| compound | system | method | remark | share of N in the valence band edge | share of O in the valence band edge | share of Ti in the valence band edge | share of Ti in the conduction band edge |
|---|---|---|---|---|---|---|---|
| defective anatase TiO2 (8 f.u. cell, 2 O → N, 1 O vacancy) | lowest-energy configuration found, relaxed to zero stress, space group C2/m | r2SCAN+rVV10 | not checked against measurements | 0.52 | 0.39 | 0.09 | 0.97 |